Relaxed structures from a DFT study of Ag on B's site in Al7BN8 (Cm)

They can include metastable forms and reference structures, such as a clean host or a free molecule. Learned potentials proposed many of the starting structures, and made any amorphous part.

A periodic cell (AgAl42B5N48, charge -2), relaxed in r2SCAN with forces of up to 0.17 eV/Å left:
96
Lattice="9.7657 0 0.0055 4.8829 -9.1373 0.0027 -0.0177 0 -10.5579" pbc="T T T"
Al 5.004 -6.076 -10.538
Al 9.739 -6.098 -10.545
N 12.9 -6.081 -10.536
N 8.017 -3.057 -10.537
Al 9.886 -3.062 -10.535
Al 4.855 -3.04 -10.548
Al 0.012 0 -10.548
N 3.119 0 -10.531
Al 5.004 0.001 -10.545
Al 7.378 -7.58 -9.69
N 10.422 -7.599 -9.691
Al 12.265 -7.582 -9.668
Al 2.495 -1.559 -9.695
Al 7.381 -1.555 -9.671
N 5.537 -1.538 -9.694
N 5.484 -7.623 -9.638
Al 2.485 -4.605 -9.626
N 10.362 -4.603 -9.619
N 5.479 -4.535 -9.622
Al 7.367 -4.534 -9.623
N 10.367 -1.514 -9.635
N 8.125 -7.233 -8.085
N 3.243 -1.909 -8.089
Al 4.857 -7.574 -7.868
Al 9.905 -7.572 -7.893
Al 5.022 -1.565 -7.896
Al 9.739 -1.565 -7.866
N 12.718 -7.453 -7.819
N 3.02 -4.783 -7.78
Al 4.925 -4.57 -7.843
Al 9.808 -4.57 -7.84
N 7.902 -4.356 -7.777
N 7.834 -1.686 -7.824
Ag 2.487 -0.004 -7.067
N 5.535 -6.091 -6.999
N 10.605 -6.066 -6.987
B 12.207 -6.096 -7.02
Al 7.384 -6.011 -7.002
Al 2.499 -3.13 -7.006
N 5.721 -3.071 -6.99
B 7.322 -3.044 -7.022
N 10.417 -3.047 -6.997
N 0.235 0 -7.025
N 5.528 0 -6.99
Al 7.446 -0.002 -6.966
N 12.767 -6.101 -5.378
N 7.884 -3.04 -5.381
Al 4.888 -6.105 -5.279
N 8.004 -6.088 -5.252
Al 9.886 -6.091 -5.256
N 3.122 -3.051 -5.256
Al 5.004 -3.048 -5.258
Al 9.77 -3.035 -5.276
Al 0.039 0 -5.231
Al 4.927 0 -5.207
N 7.929 -0.001 -5.175
N 3.142 -0.001 -4.861
Al 2.499 -4.554 -4.378
N 5.501 -4.6 -4.361
Al 7.382 -4.585 -4.374
N 10.384 -4.539 -4.357
N 5.488 -7.594 -4.34
Al 7.382 -7.563 -4.287
N 10.41 -7.591 -4.327
Al 12.259 -7.624 -4.333
Al 2.498 -1.576 -4.291
N 5.527 -1.546 -4.329
Al 7.376 -1.516 -4.336
N 10.37 -1.544 -4.339
Al 4.959 -7.621 -2.564
Al 9.83 -7.587 -2.574
Al 4.956 -4.563 -2.587
Al 9.838 -4.575 -2.583
Al 4.947 -1.55 -2.576
Al 9.843 -1.517 -2.562
N 12.813 -7.743 -2.49
N 7.916 -7.426 -2.456
N 7.926 -4.667 -2.541
N 3.045 -4.473 -2.545
N 3.032 -1.714 -2.46
N 7.931 -1.398 -2.493
N 5.702 0.001 -1.75
N 5.702 -6.08 -1.736
B 7.358 -6.074 -1.707
N 10.43 -6.077 -1.707
Al 12.269 -6.09 -1.695
B 2.475 -3.067 -1.711
N 5.546 -3.06 -1.709
N 10.584 -3.057 -1.732
Al 7.386 -3.05 -1.696
N 0.677 0 -1.717
Al 2.519 -0.001 -1.716
B 7.351 -0.002 -1.714
N 7.858 -6.041 -0.178
N 2.975 -3.099 -0.183
N 7.904 -0.001 -0.127

A periodic cell (AgAl42B5N48), relaxed in r2SCAN with forces of up to 0.13 eV/Å left:
96
Lattice="9.7657 0 0.0055 4.8829 -9.1373 0.0027 -0.0177 0 -10.5579" pbc="T T T"
Al 9.894 -9.136 -10.542
Al 5.007 -6.074 -10.542
N 12.906 -6.091 -10.533
Al 9.889 -3.063 -10.539
N 8.023 -3.046 -10.536
N 3.127 0 -10.521
Al 7.371 -7.57 -9.734
N 10.42 -7.591 -9.678
Al 12.278 -7.592 -9.675
Al 2.487 -1.568 -9.738
N 5.534 -1.544 -9.683
Al 7.391 -1.546 -9.678
N 5.489 -7.628 -9.641
Al 2.491 -4.615 -9.636
N 10.372 -4.6 -9.617
N 5.489 -4.537 -9.621
Al 7.374 -4.522 -9.633
N 10.37 -1.507 -9.638
N 8.061 -7.246 -8.075
N 3.178 -1.892 -8.079
Al 4.903 -7.561 -7.88
Al 9.883 -7.523 -7.916
Al 5.001 -1.613 -7.92
Al 9.782 -1.576 -7.877
N 12.751 -7.517 -7.802
N 3.031 -4.797 -7.783
Al 4.938 -4.58 -7.85
Al 9.82 -4.556 -7.846
N 7.913 -4.341 -7.78
N 7.86 -1.624 -7.804
N 5.539 -6.089 -6.991
N 10.611 -6.071 -6.991
B 12.224 -6.091 -6.986
Al 7.377 -5.968 -6.985
Al 2.494 -3.168 -6.989
N 5.727 -3.064 -6.994
B 7.339 -3.045 -6.993
N 10.422 -3.046 -6.987
N 0.569 0.001 -7.012
Ag 2.676 -0.002 -7.04
N 5.35 0 -6.994
Al 7.322 -0.001 -6.972
N 12.763 -6.099 -5.391
N 7.88 -3.037 -5.393
Al 4.888 -6.091 -5.271
N 8.013 -6.089 -5.252
N 3.13 -3.046 -5.255
Al 5.013 -3.045 -5.251
Al 9.769 -3.044 -5.268
Al 4.972 -9.136 -5.198
Al 9.896 -6.09 -5.249
N 7.968 0.001 -5.245
Al 9.787 -9.136 -5.148
N 7.964 -9.135 -4.858
Al 2.505 -4.553 -4.367
N 5.508 -4.594 -4.362
Al 7.388 -4.583 -4.364
N 10.391 -4.541 -4.359
N 5.484 -7.581 -4.335
N 10.417 -7.606 -4.331
Al 12.278 -7.627 -4.341
Al 7.369 -7.525 -4.254
Al 2.486 -1.609 -4.257
N 10.368 -1.553 -4.334
N 5.533 -1.528 -4.333
Al 7.395 -1.509 -4.344
Al 4.96 -7.618 -2.554
Al 9.849 -7.585 -2.561
Al 4.966 -4.561 -2.585
Al 9.848 -4.574 -2.582
Al 4.965 -1.55 -2.563
Al 9.845 -1.517 -2.552
N 12.816 -7.747 -2.503
N 7.936 -4.669 -2.538
N 3.054 -4.468 -2.542
N 3.049 -1.709 -2.454
N 7.935 -1.39 -2.506
N 7.933 -7.429 -2.449
N 5.57 -9.136 -1.715
N 10.593 -9.136 -1.743
N 5.713 -6.079 -1.734
B 7.366 -6.064 -1.709
N 10.445 -6.075 -1.71
Al 12.282 -6.09 -1.698
B 2.482 -3.074 -1.711
N 5.561 -3.06 -1.713
N 10.595 -3.055 -1.731
Al 7.397 -3.046 -1.701
Al 2.528 0 -1.71
B 7.356 -0.001 -1.724
N 7.874 -6.034 -0.174
N 2.991 -3.104 -0.178
N 7.899 -0.001 -0.135
Al 4.909 -9.136 0
Al 9.773 -6.085 -0.002
Al 4.889 -3.052 -0.004

A periodic cell (AgAl42B5N48, atomic moments summing to 1.5 μB), relaxed in r2SCAN with forces of up to 0.13 eV/Å left:
96
Lattice="9.7657 0 0.0055 4.8829 -9.1373 0.0027 -0.0177 0 -10.5579" pbc="T T T"
Al 0.003 -0.001 -10.552
Al 5.003 -6.078 -10.541
N 12.901 -6.093 -10.535
Al 9.886 -3.061 -10.539
N 8.019 -3.046 -10.537
N 3.117 -0.003 -10.507
Al 5.004 0 -10.539
Al 7.368 -7.573 -9.715
N 10.404 -7.588 -9.677
Al 12.262 -7.59 -9.673
Al 2.486 -1.576 -9.721
N 5.527 -1.548 -9.685
Al 7.381 -1.549 -9.676
N 5.487 -7.628 -9.631
Al 2.488 -4.618 -9.636
N 10.369 -4.599 -9.62
N 5.484 -4.538 -9.624
Al 7.368 -4.519 -9.633
N 10.369 -1.51 -9.631
N 3.193 -1.882 -8.053
N 8.073 -7.279 -8.025
Al 4.861 -7.558 -7.878
Al 9.909 -7.548 -7.895
Al 4.931 -4.579 -7.851
Al 5.017 -1.599 -7.907
Al 9.748 -1.583 -7.875
N 12.727 -7.498 -7.808
N 3.025 -4.798 -7.785
Al 9.817 -4.56 -7.847
N 7.91 -4.352 -7.784
N 7.845 -1.649 -7.81
Ag 2.594 -0.021 -7.106
N 5.532 -6.093 -6.993
N 10.603 -6.067 -6.987
B 12.211 -6.095 -6.994
Al 7.369 -5.967 -6.98
Al 2.49 -3.174 -6.995
N 5.722 -3.073 -6.992
B 7.328 -3.047 -6.999
N 10.416 -3.047 -6.99
N 0.413 0 -7.015
N 5.441 -0.006 -7.004
Al 7.349 -0.006 -6.979
N 12.757 -6.102 -5.387
N 7.875 -3.034 -5.389
Al 4.88 -6.094 -5.273
N 3.123 -3.051 -5.26
Al 5.006 -3.049 -5.254
Al 9.764 -3.041 -5.27
Al 4.923 -9.135 -5.203
Al 9.83 -9.134 -5.2
N 8.005 -6.082 -5.249
Al 9.887 -6.085 -5.249
N 7.935 0 -5.227
N 7.98 -9.128 -4.947
Al 2.497 -4.555 -4.37
N 5.499 -4.597 -4.358
Al 7.379 -4.578 -4.363
N 10.382 -4.538 -4.355
N 5.482 -7.591 -4.34
N 10.397 -7.606 -4.33
Al 12.259 -7.626 -4.338
Al 7.361 -7.519 -4.271
Al 2.479 -1.612 -4.281
N 5.513 -1.527 -4.334
Al 7.377 -1.51 -4.339
N 10.367 -1.542 -4.341
Al 4.954 -7.62 -2.556
Al 9.846 -7.589 -2.559
Al 4.959 -4.561 -2.582
Al 9.841 -4.574 -2.58
Al 4.963 -1.547 -2.563
Al 9.841 -1.516 -2.556
N 12.809 -7.745 -2.503
N 7.927 -7.452 -2.462
N 7.927 -4.677 -2.535
N 3.045 -4.462 -2.543
N 3.045 -1.682 -2.471
N 7.93 -1.393 -2.505
N 5.559 -9.136 -1.71
N 10.588 -9.135 -1.738
N 5.711 -6.082 -1.736
B 7.356 -6.069 -1.71
N 10.439 -6.076 -1.711
Al 12.276 -6.089 -1.697
B 2.473 -3.075 -1.717
N 5.556 -3.058 -1.714
N 10.593 -3.053 -1.734
Al 7.393 -3.048 -1.699
Al 2.515 0 -1.693
B 7.349 -0.001 -1.718
N 7.869 -6.04 -0.165
N 2.984 -3.102 -0.182
N 7.894 0 -0.131
Al 9.769 -6.084 0
Al 4.884 -3.051 -0.004

A periodic cell (AgAl42B5N48, charge +2, atomic moments summing to 1.5 μB), relaxed in r2SCAN with forces of up to 0.15 eV/Å left:
96
Lattice="9.7657 0 0.0055 4.8829 -9.1373 0.0027 -0.0177 0 -10.5579" pbc="T T T"
Al 5.01 -0.001 -10.55
Al 5 -6.077 -10.548
N 12.902 -6.098 -10.542
Al 9.883 -3.063 -10.542
N 8.019 -3.043 -10.544
N 3.124 -0.001 -10.512
Al 7.349 -7.58 -9.762
Al 2.466 -1.56 -9.765
N 10.399 -7.587 -9.679
Al 12.265 -7.592 -9.687
N 5.513 -1.553 -9.682
Al 7.38 -1.552 -9.688
N 5.481 -7.631 -9.636
Al 2.485 -4.632 -9.65
N 10.371 -4.596 -9.621
N 5.489 -4.544 -9.626
Al 7.369 -4.512 -9.648
N 10.364 -1.505 -9.632
N 8.063 -7.307 -8.047
N 3.179 -1.831 -8.048
Al 4.862 -7.549 -7.892
Al 9.937 -7.538 -7.906
Al 4.943 -4.591 -7.859
Al 9.828 -4.546 -7.855
Al 5.054 -1.597 -7.908
Al 9.742 -1.587 -7.888
N 12.723 -7.5 -7.805
N 3.034 -4.776 -7.798
N 7.916 -4.367 -7.794
N 7.832 -1.642 -7.806
N 5.37 -9.136 -7.006
N 10.269 -9.136 -6.992
N 5.531 -6.103 -6.994
N 10.6 -6.06 -6.99
B 12.213 -6.077 -6.979
Al 7.358 -5.958 -6.965
Al 2.477 -3.181 -6.968
N 5.713 -3.078 -6.996
B 7.33 -3.055 -6.988
N 10.415 -3.033 -6.99
Ag 2.601 0.001 -7.031
Al 7.329 -0.001 -6.976
N 12.748 -6.092 -5.396
N 7.864 -3.045 -5.402
Al 4.877 -6.094 -5.27
N 8.008 -6.098 -5.253
N 3.124 -3.041 -5.255
Al 9.758 -3.042 -5.267
Al 9.892 -6.081 -5.242
Al 5.009 -3.058 -5.247
Al 0.045 0 -5.181
Al 4.955 -0.001 -5.174
N 7.94 -0.001 -5.241
N 3.085 -0.002 -4.922
N 5.497 -4.603 -4.359
Al 7.375 -4.588 -4.359
Al 2.494 -4.549 -4.36
N 10.379 -4.534 -4.357
N 5.477 -7.591 -4.338
N 10.397 -7.607 -4.332
Al 12.266 -7.621 -4.338
N 5.515 -1.532 -4.337
Al 7.384 -1.516 -4.339
N 10.36 -1.548 -4.335
Al 7.347 -7.505 -4.247
Al 2.465 -1.634 -4.249
Al 9.856 -7.589 -2.554
Al 4.963 -4.563 -2.581
Al 9.845 -4.575 -2.578
Al 4.973 -1.548 -2.558
N 12.808 -7.746 -2.509
Al 4.951 -7.621 -2.55
N 7.935 -7.453 -2.455
N 7.931 -4.686 -2.534
N 3.046 -4.451 -2.531
N 3.054 -1.679 -2.461
Al 9.836 -1.518 -2.547
N 7.928 -1.393 -2.511
N 5.717 -6.085 -1.736
B 7.35 -6.062 -1.719
N 10.443 -6.076 -1.714
Al 12.277 -6.09 -1.703
B 2.464 -3.09 -1.711
N 5.56 -3.061 -1.718
Al 7.394 -3.05 -1.707
N 10.6 -3.053 -1.73
N 0.677 0 -1.712
Al 2.517 0 -1.698
N 5.711 0.001 -1.745
B 7.348 -0.003 -1.73
N 7.878 -6.039 -0.161
N 2.994 -3.105 -0.166
N 7.88 -0.004 -0.137
Al 9.778 -6.076 -0.011
Al 4.897 -3.065 -0.015
Al 0.009 0 -0.002

A periodic cell (AgAl42B5N48, charge -4), relaxed in r2SCAN with forces of up to 0.21 eV/Å left:
96
Lattice="9.7657 0 0.0055 4.8829 -9.1373 0.0027 -0.0177 0 -10.5579" pbc="T T T"
Al 4.878 -9.131 -10.55
N 7.974 -9.127 -10.505
N 7.989 -3.069 -10.521
Al 9.861 -3.045 -10.535
Al 4.974 -0.015 -10.54
Al 7.372 -7.566 -9.684
N 10.407 -7.604 -9.71
Al 12.257 -7.588 -9.738
Al 2.479 -4.606 -9.698
N 5.513 -1.553 -9.677
N 5.479 -7.615 -9.636
Al 7.366 -4.554 -9.617
N 10.353 -4.596 -9.641
N 5.481 -4.545 -9.623
Al 7.359 -1.572 -9.642
Al 2.483 -1.541 -9.648
N 10.352 -1.506 -9.619
N 8.109 -7.24 -8.074
N 3.219 -1.866 -8.028
Al 4.832 -7.559 -7.872
Al 9.897 -7.567 -7.908
N 12.702 -7.461 -7.9
N 3.01 -4.761 -7.866
Al 9.802 -4.569 -7.858
Al 5.005 -1.558 -7.876
Al 9.722 -1.563 -7.856
Al 4.914 -4.58 -7.846
N 7.894 -4.358 -7.771
N 7.821 -1.694 -7.801
B 12.209 -6.089 -7.083
N 5.073 -9.129 -7.021
Ag 7.333 -9.111 -7.018
N 10.416 -9.126 -6.991
Al 12.342 -9.108 -6.954
N 5.521 -6.09 -6.979
N 10.583 -6.059 -7.031
Al 7.371 -6.015 -6.985
Al 2.5 -3.153 -6.991
N 5.709 -3.072 -6.987
B 7.316 -3.042 -7.004
N 10.41 -3.05 -7
N 12.731 -6.105 -5.604
N 7.892 -3.031 -5.377
Al 9.916 -6.091 -5.264
Al 9.788 -3.045 -5.263
Al 4.902 -9.133 -5.22
Al 9.84 -9.125 -5.192
Al 4.822 -6.107 -5.224
N 8.019 -6.089 -5.248
N 3.114 -3.096 -5.231
Al 4.992 -3.054 -5.247
N 12.796 -9.093 -5.146
N 3.166 -0.013 -4.858
N 5.513 -7.618 -4.356
N 5.522 -4.585 -4.368
Al 7.39 -4.587 -4.363
N 10.404 -4.546 -4.358
Al 7.394 -7.573 -4.28
N 10.433 -7.584 -4.327
Al 12.326 -7.489 -4.254
Al 2.564 -4.69 -4.297
Al 2.503 -1.593 -4.277
N 5.524 -1.55 -4.324
Al 7.375 -1.495 -4.323
N 10.368 -1.541 -4.335
Al 4.85 -7.552 -2.601
Al 9.868 -7.601 -2.57
Al 4.851 -4.636 -2.616
Al 9.875 -4.563 -2.581
Al 4.921 -1.575 -2.567
Al 9.817 -1.491 -2.555
N 7.941 -7.426 -2.45
N 7.949 -4.686 -2.536
N 7.911 -1.472 -2.483
N 12.745 -7.956 -2.388
N 2.973 -4.243 -2.44
N 3.012 -1.638 -2.438
Al 12.351 -6.088 -1.901
N 5.532 -9.093 -1.722
Al 7.377 -9.098 -1.703
N 5.744 -6.082 -1.721
B 7.371 -6.076 -1.711
N 10.465 -6.078 -1.728
N 5.522 -3.105 -1.721
Al 7.365 -3.099 -1.696
B 2.467 -2.994 -1.683
N 10.545 -3.007 -1.714
N 5.665 -0.052 -1.727
B 7.336 -0.08 -1.688
N 7.88 -6.044 -0.174
N 12.911 -6.083 -0.063
N 2.964 -3.041 -0.134
N 7.889 -0.057 -0.085
Al 5.009 -6.079 -0.002
Al 9.781 -6.096 -0.023
Al 4.861 -3.052 0.001

A periodic cell (AgAl42B5N48, charge -3, atomic moments summing to 0.4 μB), relaxed in r2SCAN with forces of up to 0.25 eV/Å left:
96
Lattice="9.7657 0 0.0055 4.8829 -9.1373 0.0027 -0.0177 0 -10.5579" pbc="T T T"
Al 4.853 -3.046 -10.552
Al 4.89 -9.135 -10.547
N 7.991 -9.133 -10.518
Al 5.001 -6.077 -10.548
N 8.006 -3.063 -10.528
Al 9.877 -3.054 -10.533
Al 4.992 -0.009 -10.543
Al 7.379 -7.573 -9.69
N 10.417 -7.602 -9.702
Al 12.265 -7.586 -9.705
Al 2.487 -4.607 -9.664
Al 7.373 -1.565 -9.653
Al 2.494 -1.55 -9.672
N 5.528 -1.546 -9.683
N 5.486 -7.618 -9.637
N 10.363 -4.6 -9.631
N 5.484 -4.541 -9.622
Al 7.371 -4.544 -9.62
N 10.364 -1.51 -9.627
N 8.119 -7.239 -8.08
N 3.234 -1.879 -8.057
Al 4.848 -7.564 -7.871
Al 9.904 -7.57 -7.901
N 12.714 -7.456 -7.863
Al 5.018 -1.563 -7.883
Al 9.734 -1.565 -7.862
N 3.018 -4.771 -7.827
Al 4.923 -4.573 -7.844
Al 9.809 -4.569 -7.85
N 7.902 -4.36 -7.774
N 7.832 -1.69 -7.809
B 12.213 -6.093 -7.053
N 5.094 -9.133 -7.024
Ag 7.351 -9.125 -7.036
N 10.419 -9.131 -6.991
Al 12.344 -9.122 -6.957
N 5.532 -6.089 -6.987
N 10.596 -6.062 -7.011
Al 7.382 -6.014 -6.993
Al 2.508 -3.14 -7
N 5.721 -3.074 -6.987
B 7.328 -3.043 -7.007
N 10.421 -3.049 -7
N 12.75 -6.1 -5.51
N 7.892 -3.036 -5.38
Al 4.858 -6.106 -5.251
Al 9.904 -6.091 -5.263
Al 5 -3.05 -5.255
Al 9.785 -3.041 -5.272
Al 9.833 -9.13 -5.199
N 12.805 -9.113 -5.154
N 8.015 -6.09 -5.248
N 3.119 -3.073 -5.241
Al 0.03 0.001 -5.23
N 3.161 -0.007 -4.86
N 5.504 -7.61 -4.351
N 5.514 -4.59 -4.367
Al 7.388 -4.588 -4.369
N 10.4 -4.543 -4.36
Al 7.391 -7.57 -4.283
N 10.429 -7.586 -4.327
Al 12.3 -7.553 -4.292
Al 2.537 -4.62 -4.339
Al 2.503 -1.582 -4.283
N 5.527 -1.549 -4.326
Al 7.376 -1.506 -4.33
N 10.37 -1.542 -4.338
Al 4.907 -7.582 -2.585
Al 9.852 -7.597 -2.573
Al 4.905 -4.604 -2.604
Al 9.861 -4.57 -2.584
Al 4.935 -1.564 -2.571
Al 9.835 -1.503 -2.557
N 7.933 -7.423 -2.454
N 7.94 -4.681 -2.535
N 3.007 -4.334 -2.482
N 7.925 -1.44 -2.487
N 12.78 -7.877 -2.428
N 3.023 -1.673 -2.449
Al 12.321 -6.093 -1.807
N 5.548 -9.111 -1.719
Al 7.393 -9.116 -1.709
N 5.726 -6.08 -1.726
B 7.373 -6.067 -1.712
N 10.458 -6.079 -1.722
N 5.534 -3.087 -1.717
Al 7.375 -3.076 -1.693
B 2.473 -3.03 -1.698
N 10.563 -3.033 -1.722
B 7.348 -0.053 -1.702
N 5.683 -0.029 -1.739
N 7.878 -6.04 -0.175
N 2.973 -3.07 -0.157
N 7.9 -0.033 -0.102
Al 9.777 -6.097 -0.008
N 12.917 -6.083 -0.029

A periodic cell (AgAl42B5N48, charge -1, atomic moments summing to 0.8 μB), relaxed in r2SCAN with forces of up to 0.16 eV/Å left:
96
Lattice="9.7657 0 0.0055 4.8829 -9.1373 0.0027 -0.0177 0 -10.5579" pbc="T T T"
Al 9.752 -6.091 -10.551
Al 4.868 -3.046 -10.553
Al 0.014 0.001 -10.555
Al 9.893 -9.136 -10.541
Al 5.011 -6.075 -10.54
N 12.908 -6.088 -10.533
Al 9.893 -3.062 -10.536
N 8.024 -3.049 -10.536
N 3.126 0 -10.526
Al 7.383 -7.571 -9.712
N 10.427 -7.595 -9.683
Al 12.277 -7.589 -9.67
Al 2.498 -1.566 -9.716
N 5.541 -1.541 -9.686
Al 7.391 -1.548 -9.672
N 5.493 -7.626 -9.639
Al 2.494 -4.61 -9.63
N 10.373 -4.601 -9.617
N 5.49 -4.536 -9.621
Al 7.377 -4.527 -9.627
N 10.375 -1.509 -9.636
N 8.092 -7.244 -8.075
N 3.207 -1.893 -8.078
Al 4.88 -7.564 -7.877
Al 9.892 -7.548 -7.905
Al 5.009 -1.587 -7.907
Al 9.761 -1.574 -7.874
N 12.741 -7.496 -7.807
N 3.03 -4.794 -7.779
Al 4.936 -4.574 -7.846
Al 9.818 -4.563 -7.843
N 7.911 -4.344 -7.776
N 7.855 -1.643 -7.81
Ag 2.587 -0.002 -7.053
N 5.541 -6.09 -6.995
N 10.612 -6.07 -6.989
B 12.22 -6.094 -6.995
Al 7.385 -5.988 -6.994
Al 2.501 -3.15 -6.997
N 5.728 -3.065 -6.992
B 7.335 -3.044 -7
N 10.423 -3.046 -6.992
N 0.415 0 -7.016
N 5.445 0.001 -6.992
Al 7.353 -0.001 -6.969
N 12.769 -6.1 -5.386
N 7.886 -3.036 -5.388
Al 4.892 -6.096 -5.275
N 8.012 -6.087 -5.251
Al 9.894 -6.091 -5.252
N 3.13 -3.048 -5.255
Al 5.012 -3.044 -5.254
Al 9.774 -3.04 -5.272
Al 4.95 -9.136 -5.207
Al 9.795 -9.136 -5.179
N 7.955 0 -5.22
N 7.99 -9.136 -4.866
Al 2.505 -4.553 -4.372
N 5.507 -4.595 -4.361
Al 7.387 -4.583 -4.369
N 10.39 -4.54 -4.358
N 5.489 -7.585 -4.337
N 10.416 -7.601 -4.329
Al 12.271 -7.627 -4.339
Al 7.379 -7.544 -4.269
Al 2.497 -1.592 -4.273
N 5.532 -1.533 -4.331
Al 7.388 -1.51 -4.341
N 10.373 -1.549 -4.336
Al 4.964 -7.618 -2.558
Al 9.844 -7.586 -2.566
Al 4.967 -4.56 -2.584
Al 9.849 -4.575 -2.581
Al 4.961 -1.549 -2.568
Al 9.85 -1.517 -2.556
N 12.819 -7.745 -2.499
N 7.929 -7.426 -2.453
N 7.937 -4.666 -2.541
N 3.056 -4.471 -2.545
N 3.045 -1.712 -2.456
N 7.939 -1.393 -2.501
N 5.571 -9.136 -1.714
N 10.594 -9.136 -1.743
N 5.712 -6.078 -1.735
B 7.367 -6.066 -1.709
N 10.442 -6.077 -1.707
Al 12.28 -6.09 -1.696
B 2.484 -3.072 -1.712
N 5.559 -3.058 -1.709
N 10.594 -3.055 -1.731
Al 7.396 -3.047 -1.698
Al 2.53 0 -1.714
B 7.359 -0.001 -1.719
N 7.87 -6.035 -0.178
N 2.987 -3.103 -0.181
N 7.906 -0.001 -0.133

A periodic cell (AgAl42B5N48, charge +1, atomic moments summing to 0.7 μB), relaxed in r2SCAN with forces of up to 0.15 eV/Å left:
96
Lattice="9.7657 0 0.0055 4.8829 -9.1373 0.0027 -0.0177 0 -10.5579" pbc="T T T"
Al 0.003 0.001 -10.555
Al 9.899 -9.136 -10.54
Al 5.006 -6.079 -10.544
N 12.906 -6.097 -10.537
Al 9.888 -3.06 -10.543
N 8.023 -3.042 -10.54
N 3.129 -0.001 -10.5
Al 2.475 -1.573 -9.754
Al 7.36 -7.574 -9.737
N 10.405 -7.583 -9.674
Al 12.27 -7.592 -9.677
N 5.523 -1.553 -9.683
Al 7.386 -1.547 -9.682
N 5.489 -7.629 -9.631
Al 2.489 -4.626 -9.646
N 10.373 -4.595 -9.619
N 5.488 -4.54 -9.623
Al 7.37 -4.511 -9.64
N 10.369 -1.51 -9.633
N 3.184 -1.874 -8.06
N 8.074 -7.28 -8.029
Al 4.88 -7.564 -7.879
Al 9.933 -7.53 -7.9
Al 4.942 -4.593 -7.854
Al 5.042 -1.611 -7.913
Al 9.757 -1.581 -7.881
N 12.739 -7.506 -7.804
N 3.034 -4.787 -7.792
Al 9.826 -4.548 -7.85
N 7.916 -4.358 -7.786
N 7.847 -1.64 -7.808
Ag 2.651 -0.025 -7.094
N 5.537 -6.101 -6.99
N 10.609 -6.059 -6.986
B 12.222 -6.081 -6.985
Al 7.367 -5.955 -6.962
Al 2.483 -3.184 -6.977
N 5.723 -3.079 -6.994
B 7.336 -3.054 -6.994
N 10.419 -3.039 -6.988
N 0.531 -0.008 -7.018
N 5.386 -0.005 -7
Al 7.34 -0.004 -6.98
N 12.759 -6.092 -5.393
N 7.873 -3.04 -5.397
Al 4.883 -6.093 -5.269
N 3.131 -3.041 -5.258
Al 9.764 -3.039 -5.267
Al 4.949 -9.134 -5.198
Al 9.838 -9.129 -5.172
N 12.838 -9.135 -5.241
N 8.017 -6.087 -5.246
Al 9.9 -6.08 -5.241
Al 5.015 -3.051 -5.248
N 7.986 -9.122 -4.905
N 5.507 -4.598 -4.359
Al 7.386 -4.58 -4.355
Al 2.504 -4.549 -4.363
N 10.391 -4.532 -4.356
N 5.488 -7.588 -4.338
N 10.412 -7.602 -4.328
Al 12.277 -7.622 -4.341
Al 2.476 -1.62 -4.263
N 5.524 -1.526 -4.336
Al 7.392 -1.509 -4.343
N 10.37 -1.544 -4.339
Al 7.36 -7.502 -4.246
Al 4.959 -7.62 -2.552
Al 9.859 -7.585 -2.554
Al 4.967 -4.562 -2.583
Al 9.849 -4.572 -2.58
Al 4.976 -1.546 -2.56
Al 9.845 -1.512 -2.552
N 12.815 -7.746 -2.506
N 7.936 -4.679 -2.529
N 3.053 -4.457 -2.538
N 3.057 -1.679 -2.463
N 7.935 -1.39 -2.51
N 7.94 -7.449 -2.448
N 5.567 -9.135 -1.707
Al 7.405 -9.135 -1.688
N 10.596 -9.134 -1.739
N 5.72 -6.082 -1.734
B 7.361 -6.065 -1.704
N 10.449 -6.072 -1.713
Al 12.285 -6.09 -1.701
B 2.476 -3.078 -1.715
N 5.565 -3.06 -1.719
N 10.601 -3.05 -1.734
Al 7.4 -3.046 -1.703
B 7.356 0 -1.724
N 7.881 -6.036 -0.155
N 2.996 -3.104 -0.176
N 7.893 0 -0.133
Al 9.781 -6.077 -0.009
Al 4.896 -3.059 -0.015
